Simulation summary

Within PBEsol on r2SCAN geometries, amorphous Ni50Zr50 with one Zr atom replaced by Cu (average over sites) (remark: the same calculation in r2SCAN missed its lab check; a learned potential made the glass; only 1 site gave a value; sites were chosen for an easy hop of the host's atom) is found to have a difference in vacancy-mediated diffusion activation energy from Zr self-diffusion, taken as barrier difference less vacancy binding energy of 0.42 eV.